Within HSE06, MgGa<sub>2</sub>GeN<sub>4</sub> (Pmn2<sub>1</sub>) (temperature: 300) is found to have a lattice thermal cond. κ<sub>latt</sub> ∥ c (T = 300 K, HSE06, Boltzmann eq.) of 96.78 W/(m K). MgMnO<sub>3</sub> (R-3) (temperature: 300) was studied in Boltzmann equation in PET-OMat, on a structure that the potential relaxed and DFT didn't (remark: without scattering by spins), where its lattice thermal conductivity along the b axis at 300 K from the Boltzmann transport equation with a machine-learning potential equals 19.65 W/(m K) and its κ<sub>L</sub> along c at 300 K (MLIP-BTE) equals 14.37 W/(m K). copper(I) selenide (P-1) was studied in r2SCAN+rVV10, where its K<sub>0</sub> equals 65 GPa. Within r2SCAN+rVV10, harmonic, InSbS (Pnma) is found to have a r2SCAN wavenumber of the lowest Γ-point optical phonon (negative when imaginary) of 7 cm^-1, a highest Γ-point phonon frequency without LO-TO splitting (r2SCAN) of 276 cm^-1, a DFT (r2SCAN) frequency of the lowest-lying period-doubling lattice mode (imaginary taken as negative) of 8 cm^-1, a largest imaginary phonon frequency (r2SCAN, given as negative, 0 if none) of 0 cm^-1, a highest phonon frequency calculated with r2SCAN of 300 cm^-1 and a r²SCAN mean phonon frequency of 151 cm^-1. Within r2SCAN+rVV10 with the gap of HSE06, with independent particles, platinum(II) sulfide (P4<sub>2</sub>/mmc) is found to have a film k at 248 nm of 2.33 and a film refractive index at 248 nm of 2.53. Within Boltzmann equation in r2SCAN, PrBiHf<sub>2</sub>O<sub>7</sub> (Cc) (temperature: 300) is found to have an average lattice thermal conductivity at 300 K from the Boltzmann transport equation with r2SCAN of 1.10 W/(m K), a mean phonon Γ/ω (r2SCAN, 300 K) of 5.6 % and a relative coherence contribution to the lattice thermal conductivity at 300 K (r2SCAN) of 58 %. InSn<sub>2</sub>SbO<sub>8</sub> (Immm) was studied in GLLB-SC, where its calculated GLLB-SC direct–fundamental gap difference equals 0.00 eV. A (110) slab of TaSbO<sub>5</sub> (Cc) was studied in r2SCAN, where its surface formation energy equals 1.33 J/m2. Sc6HfTa2C6N3 (P-3m1) was studied in r2SCAN, with independent particles, where its film k at 248 nm equals 1.55 and its film refractive index at 248 nm equals 2.60. Within Boltzmann equation in r2SCAN+U, NiSn(BO<sub>3</sub>)<sub>2</sub> (R-3) (temperature: 300) is found to have an average frequency-normalised phonon broadening at 300 K from r2SCAN+U Boltzmann transport calculations of 0.90 % and a coherence fraction κ<sub>C</sub>/κ<sub>L</sub> at 300 K (r2SCAN+U, BTE) of 1.00 %. Within r2SCAN, BePdSe<sub>2</sub> (P-4m2) is found to have a net magnetic moment μ of 0.00 Bohr magnetons per atom. Within r2SCAN with independent particles and HSE06's gap, where absorption reaches 1 per μm, Ga<sub>4</sub>Se<sub>3</sub> (Pnnm) is found to have an optical absorption edge taken at α = 1 μm⁻¹ of 0.86 eV. Within revTPSS, ThNBr (P4/nmm) is found to have a calculated direct gap E<sub>g</sub>^dir of 2.67 eV. The (0001) surface of PbZrO3 (R-3) was studied in r2SCAN, where its valence band maximum below the vacuum level equals 5.06 eV. Within r2SCAN, ZrBe<sub>4</sub>C<sub>3</sub> (R-3m) is found to have a volume per atom of 8.4 Å³/atom. NaSr<sub>3</sub>Si<sub>4</sub> (Pmm2) was studied in r2SCAN, where its net magnetic moment μ equals 0.00 Bohr magnetons per atom. Within r2SCAN, Mn<sub>4</sub>FeS<sub>5</sub> (C2/m) is found to have a net magnetic moment μ of 0.00 Bohr magnetons per atom. Within r2SCAN+U, the (100) surface of DyCoO3 (Pnma) (no spin) is found to have a surface formation energy of 1.90 J/m2. KYMg<sub>2</sub>S<sub>4</sub> (R-3m) (temperature: 300) was studied in Boltzmann equation in PET-MAD, on a structure that the potential relaxed and DFT didn't, where its direction-averaged lattice thermal conductivity at 300 K from the phonon BTE with a machine-learning interatomic potential equals 7.98 W/(m K), its lattice thermal conductivity along the most conductive direction at 300 K from the Boltzmann transport equation with a machine-learned potential equals 10.52 W/(m K), its lowest principal lattice thermal conductivity (LTC) at 300 K from a phonon BTE calculation with a machine learning potential (MLP) equals 2.90 W/(m K), its ratio of maximum to minimum directional lattice thermal conductivity at 300 K from the Boltzmann transport equation with a machine learning interatomic potential equals 3.62, its isotropic average of κ<sub>l</sub> at 300 K in the absence of isotopic disorder (MLFF-based Boltzmann transport calculation) equals 8.15 W/(m K) and its mean relative phonon linewidth at 300 K (BTE, machine-learning potential) equals 1.16 %. Within r2SCAN with independent particles and HSE06's gap, where absorption reaches 1 per μm, Na2Tl12TiNb6O24 (C2/m) (remark: 0.32 eV above the gap) is found to have an optical absorption edge taken at α = 1 μm⁻¹ of 3.63 eV. A (111) slab of Cs<sub>2</sub>Ge<sub>2</sub>Te<sub>5</sub> (P2<sub>1</sub>3) was studied in r2SCAN+rVV10, where its surface formation energy equals 0.18 J/m2. Within r2SCAN+rVV10, Ge<sub>3</sub>Te<sub>2</sub>Cl<sub>6</sub> (P2<sub>1</sub>/c) is found to have a ΔE<sub>f</sub> of -0.76 eV atom⁻¹. Within perturbation theory (r2SCAN), YBiTe3 (Fddd) (temperature: 600, bands: hse06, carriers: holes, doping: 19) is found to have an ion-clamped dielectric constant passed to AMSET of 10.7. YTiO<sub>3</sub> (P2<sub>1</sub>) was studied in r2SCAN+U, where its ΔE<sub>f</sub> equals -3.52 eV atom⁻¹. ZnCoSe<sub>2</sub> (P-4m2) (temperature: 300) was studied in HSE06, where its 4ph share of the total scattering rate of heat-carrying phonons at 300 K (HSE06 phonon BTE) equals 12.8 % and its phonon MFP at 50% of cumulative κ<sub>L</sub> at 300 K from the HSE06 Boltzmann transport equation equals 123.3 nm. Within r2SCAN, a (001) slab of Sc<sub>3</sub>ZrN<sub>3</sub> (Cm) is found to have a surface formation energy of 1.74 J/m2. Within r2SCAN, NaBa<sub>4</sub>Ga<sub>2</sub>B<sub>8</sub>O<sub>18</sub>Br<sub>3</sub> (P4<sub>2</sub>nm) is found to have a maximum electromechanical coupling coefficient k_t² of 1.5 %, a largest d<sub>33</sub> over all crystal orientations of 2.8 pC/N, a piezoelectric coefficient e<sub>33</sub> along the direction of its maximum of 0.37 C/m2, a largest thin-film transverse piezoelectric coefficient e31,f of 0.18 C/m2, a piezoelectric voltage coefficient g<sub>33</sub> along the direction of its maximum of 44.4 mV m/N and a maximum piezoelectric energy-harvesting FOM (e<sub>31</sub>,f)²/(ε_0ε_r) of 0.5 GPa. Within r2SCAN+rVV10, KAuH<sub>3</sub> (P4/mbm) is found to have a calculated direct gap E<sub>g</sub>^dir of 1.17 eV. SrIn (Fdd2) was studied in r2SCAN (remark: only rough, in a semimetal), where its intermediate principal plasma energy normalized to the largest equals 0.79. Within HSE06, CsKZn<sub>2</sub>As<sub>2</sub> (P-3m1) is found to have a calculated band gap E<sub>g</sub> of 1.18 eV. Li<sub>2</sub>PtIn (F-43m) was studied in r2SCAN, for the best-conducting or the mean polarisation (remark: above a zero of ε1 at 4.18 eV that is too damped to count), where its ħω_p of the lowest plasmon (most conductive polarisation or polarisation average) equals 7.04 eV. Within r2SCAN, NaPd<sub>4</sub>Sn<sub>4</sub> (I4/m) is found to have a net magnetic moment μ of 0.00 Bohr magnetons per atom.